Q: What does r²SCAN give for Mg4Zr5 (P63/mmc)?
A: The magnetic moment is 0.00 μ_B/atom.

Task: estimate the band alignment in G0W0 (on r2SCAN's bands) result for a Cs2LuMg2ScSe6(100) slab (P21/c).
Answer: ionisation energy of the most stable surface (G₀W₀) 4.43 eV and G0W0 electron affinity 0.54 eV

Q: What does HSE06 give for CaCl2 (Pa-3)?
A: The computed minimum direct band gap is 6.89 eV.
In the lab, CaCl2 (Pnnm) shows a band gap of 10.5 eV (single crystal, XPS and quantum yield).

Q: What does r²SCAN give for HfTi2AlN (Cmcm)?
A: The bulk modulus B_0 is 155 GPa.

Task: estimate the r²SCAN result for Li2AgIn4Rh5F30 (P-3).
Answer: D_calc 5.12 g/cm³ and cohesive energy E_c 3.91 eV/atom

Q: What does r²SCAN give for Ca3Dy2Ge3O12 (Ia-3d) (remark: 4f moments left out)?
A: The magnetic moment is 0.00 μ_B/atom.

Task: estimate the r2SCAN+U result for CuNiMnO4 (P4122).
Answer: magnetic moment 0.57 μ_B/atom

Q: What does r2SCANh give for CuHg2Cd8MoTe8Se4 (Cm)?
A: The computed energy band gap is 0.75 eV.

Q: What does r²SCAN give for Ba4Sr4CaCd3Mo4O24 (P-1)?
A: The magnetic moment is 0.00 μ_B/atom.

Task: estimate the r²SCAN result for PKU-5 (Al4B6O15).
Answer: volume per atom 9.8 A^3/atom

Task: estimate the r²SCAN result for ZnAlCrS4 (P4122).
Answer: formation enthalpy -1.14 eV/atom

Q: What does r²SCAN give for Ta3Au (P4/nmm) (no spin)?
A: The D_calc is 17.31 g/cm³, the cohesive energy E_c is 6.87 eV/atom and the density of states at the Fermi level is 0.746 per eV per atom.

Task: estimate the r²SCAN result for the (001) surface of LaScSb (I4/mmm).
Answer: E_vac − E_F 2.18 eV

Task: estimate the r2SCAN+rVV10 result for Mg2CdTeSe2 (Imm2).
Answer: formation enthalpy -1.09 eV/atom

Q: What does G0W0 from r2SCAN (with r2SCAN's spin-orbit coupling added) give for OsSbSe (P21/c)?
A: The smallest direct bandgap in single-shot GW (G₀W₀) with spin–orbit effects is 1.53 eV and the computed direct QP gap minus fundamental QP gap (G_0W_0, SOC included) is 0.17 eV.

Task: estimate the DD-r2SCANH with spin-orbit coupling result for Os2SbP7 (P1).
Answer: DD-r²SCANH E_g(min. direct) − E_g(fundamental) 0.28 eV

Q: What does r²SCAN give for the (010) surface of Nb5Ge3B (Pnma)?
A: The surface energy σ is 1.41 J/m2.

Task: estimate the HSE06 with spin-orbit coupling result for 2H-WSeS (P63mc).
Answer: HSE06 direct–fundamental gap difference including SOC 0.50 eV and E_g(HSE06) − E_g(HSE06+SOC) 0.09 eV

Q: What does HSE06 give for Y2Pd2O5 (P42/m)?
A: The computed energy band gap is 2.99 eV.

Task: estimate the r2SCAN+rVV10 result for Li2H4TeO6 (C2/c).
Answer: formation enthalpy -1.44 eV/atom

Task: estimate the r²SCAN result for ThRu2Si2 (Fddd).
Answer: signed distance to the hull of all other phases (positive above) 119 meV atom⁻¹ and density of states at the Fermi level 0.55 per eV per atom

Q: What does r²SCAN give for the (110) surface of Mg2Ir5ZnB2 (P4/mbm)?
A: The r2SCAN-calculated energy of nondissociative adsorption of CO is -2.49 eV.

Task: estimate the the study of adsorption in HSE06 (starting from r2SCAN's structures) result for an InGa3O6(010) slab (P-1).
Answer: ΔE_ads(CO) at the HSE06 level -0.18 eV

Task: estimate the r2SCAN+rVV10 result for a GaCl2F(0001) slab (P63/m) (against: GaAs).
Answer: ionization energy (IE) calculated with a semilocal XC functional 8.48 eV and electron affinity (semilocal DFT) 4.10 eV

Q: What does HSE06 give for Al3H6B2C3P5O20 (P21)?
A: The computed energy band gap is 6.73 eV.

Q: What does r2SCAN+rVV10 give for NH4In4I5 (P-4)?
A: The magnetic moment is 0.00 μ_B/atom.

Task: estimate the r2SCAN, against HSE06's band edges result for a Mg(Sc) center in LaScS3 (Pnma).
Answer: defect donor level below the conduction band edge 0.89 eV, acceptor transition level of the dopant relative to the valence-band maximum 0.09 eV and depth of the deepest CTL from the closest band edge 0.09 eV

Task: estimate the r2SCAN+rVV10 result for a MgB2N2(10-14) slab (R-3m).
Answer: E_vac − E_VBM 2.36 eV

Task: estimate the r²SCAN result for CaZnSi2O6 clinopyroxene.
Answer: magnetic moment 0.00 μ_B/atom

Q: What does r²SCAN give for Tm2BiAuV4O16 (P-4m2)?
A: The volume per atom is 12.9 A^3/atom.

Q: What does r²SCAN give for K3VO4 (P213)?
A: The self-trapping energy E_ST for electrons is 1.23 eV, the electron polaron level below the CBM is 2.59 eV and the electron self-trapping energy at a metal or metalloid site is 1.23 eV.

Q: What does HSE06 give for CuAl5O9 (P-3)?
A: The computed minimum direct band gap is 3.02 eV, the D_calc is 4.40 g/cm³ and the signed distance to the hull of all other phases (positive above) is 63 meV atom⁻¹.